- BaPbBO3Br [No. 143]: HSE06 (remark: doubtful: it includes the strain energy of another functional's geometry) ΔE_mix vs. P321 Pb2BO3Br and P321 Ba2BO3Br -45.47 meV atom⁻¹